DFT results

formula; symmetry; method; remark; excess enthalpy over a mechanical mixture of I-42m BaSrHf2O6 and I-42m BaSrTi2O6 [meV/atom]
tetragonal Ba1 Hf1 O6 Sr1 Ti1; I-4; DFT-PBE; doubtful: the cell and its end members may not have kept one structure; 5.858